First-principles data

Rb<sub>2</sub>Se<sub>4</sub>Sn<sub>2</sub>Sr (space group C2/m), I substituting for Se (7-fold site), 1/12 substitution by r2SCAN meta-GGA → substitution energy E<sub>sub</sub> 0.64 eV